Computed values

| formula | symmetry | functional | formation enthalpy [eV per atom] |
|---|---|---|---|
| InAl2Sb3 | P3m1 | PET-OMAD-S (machine-learned potential) | -0.09 |